{"compound": "tetragonal Ca4Mg", "space_group": "I4/m", "system": "(100) surface plane, film thickness 9.6 Å", "method": "r2SCAN+rVV10", "E_surf [J/m^2]": 0.68}
{"compound": "monoclinic AuSn2", "space_group": "C2/c", "system": "(001) surface plane, film thickness 8.6 Å", "method": "hybrid DFT (HSE06)", "electron work function [eV]": 4.49}